DFT results

Sr2HgBi [P4/mmm, no. 123], (111) surface; r²SCAN+rVV10; vacuum work function: 3.09 eV